- KNaThIn2Pb3 (space group Pmm2): DFT-r2SCAN mass density 8.06 g/cm3, decomposition energy (negative if stable) 96 meV atom⁻¹, cohesive energy 2.91 eV per atom, D(EF) 0.54 per eV per atom
- Rb2B3C22 (space group P-62m): DFT-r2SCAN mass density 1.94 g/cm3, decomposition energy (negative if stable) 22 meV atom⁻¹, cohesive energy 7.02 eV per atom